| crystal | symmetry | functional | refractive index n | linear birefringence | experimental value |
|---|---|---|---|---|---|
| Pb3MgS4 | No. 217 | r²SCAN, of the electrons alone, at long wavelengths | 3.280 | 0.000 | - |
| spinel ZnFe2O4 | Fd-3m | HSE06, on the structure from r²SCAN+U, of the electrons alone, at long wavelengths | 2.180 | 0.000 | refractive index = 2.36 (franklinite, at 589 nm) |
| RbGdHf2O6 | No. 36 | HSE06, on the structure from r²SCAN, of the electrons alone, at long wavelengths | 1.991 | 0.038 | - |
| BaLaScZrO6 | C2/m | LDA, of the electrons alone, at long wavelengths | 2.250 | 0.062 | - |
| Lu2GeO5 | Pnnm | r²SCANh, of the electrons alone, at long wavelengths | 1.727 | 0.042 | - |
| ordered La2Gd2Cu2Zr0.5Ti0.5O10 | No. 2 | HSE06, on the structure from r²SCAN+U, of the electrons alone, at long wavelengths | 2.178 | 0.152 | - |
| Cs2MnZrTa2O6F6 | No. 12 | PBEsol+U, of the electrons alone, at long wavelengths | 1.838 | 0.315 | - |
| MnTi2O5 | No. 63 | HSE06, on the structure from r²SCAN+U, of the electrons alone, at long wavelengths | 2.193 | 0.114 | - |
| YIrSe3 | No. 62 | HSE06+D3, of the electrons alone, at long wavelengths | 3.551 | 0.589 | - |
| Li3Nb5O14 | No. 146 | HSE06, of the electrons alone, at long wavelengths | 2.141 | 0.078 | - |
| CsYHf2O6 | No. 81 | r²SCAN0, of the electrons alone, at long wavelengths | 1.725 | 0.090 | - |
| Ag3Ir5S9 | R-3 | HSE06, of the electrons alone, at long wavelengths | 3.244 | 0.213 | - |
| ordered La2NiHf0.5Ti0.5O6 | No. 2 | HSE06, on the structure from r²SCAN+U, of the electrons alone, at long wavelengths | 2.173 | 0.050 | - |
| Ba4NiO5 | No. 129 | HSE06, on the structure from r²SCAN, of the electrons alone, at long wavelengths | 1.966 | 0.002 | - |
| Gd9Ti6NbO28 | No. 6 | HSE06, on the structure from r²SCAN, of the electrons alone, at long wavelengths | 2.176 | 0.053 | - |
| ordered CuBTe0.5Se1.5 | No. 4 | HSE06, of the electrons alone, at long wavelengths | 2.832 | 0.092 | - |
| Ir5Ta9O30 | No. 5 | r²SCANh, of the electrons alone, at long wavelengths | 2.482 | 0.254 | - |
| dicalcium manganate | No. 142 | HSE06, on the structure from r²SCAN+U, of the electrons alone, at long wavelengths | 2.216 | 0.046 | - |
| CaFeF5 | No. 15 | HSE06, on the structure from r²SCAN+U, of the electrons alone, at long wavelengths | 1.476 | 0.026 | - |
| Ga2AlAs3 | No. 5 | HSEsol, of the electrons alone, at long wavelengths | 3.130 | 0.004 | - |
| Ca7Si16O39 | R3 | r²SCAN, of the electrons alone, at long wavelengths | 1.505 | 0.050 | - |
| Ga4GeS4 | No. 205 | HSEsol, of the electrons alone, at long wavelengths | 2.689 | 0.000 | - |
| MnV5O12 | No. 5 | HSE06, on the structure from r²SCAN+U, of the electrons alone, at long wavelengths | 2.818 | 0.123 | - |
| ordered Bi2Zr0.75Ti1.25O7 | No. 1 | r²SCANh, of the electrons alone, at long wavelengths | 2.325 | 0.028 | - |
| kyanite (Al2SiO5) | - | PBE0, of the electrons alone, at long wavelengths | 1.699 | 0.015 | refractive index = 1.723 (kyanite, at 589 nm, single value for birefringent mineral), size of the birefringence = 0.016 (kyanite, single crystal, at 589 nm) |
| FeNbO4 | Pbcn | HSE06, on the structure from r²SCAN+U, of the electrons alone, at long wavelengths | 2.347 | 0.120 | - |
| Cu2AlO3 | No. 59 | HSE06, on the structure from r²SCAN+U+rVV10, of the electrons alone, at long wavelengths | 2.643 | 0.510 | - |
| TiV2O7 | Cc | r²SCAN+U, of the electrons alone, at long wavelengths | 2.194 | 0.011 | - |
| KBaInMoO6 | No. 216 | r²SCAN, of the electrons alone, at long wavelengths | 2.180 | 0.000 | - |
| PbBiZrNbO7 | P41 | r²SCANh, of the electrons alone, at long wavelengths | 2.284 | 0.048 | - |
| Ga4SnS4 | No. 205 | HSEsol, of the electrons alone, at long wavelengths | 2.708 | 0.000 | - |
| nickel tantalate | No. 60 | HSE06, on the structure from r²SCAN+U, of the electrons alone, at long wavelengths | 2.200 | 0.039 | - |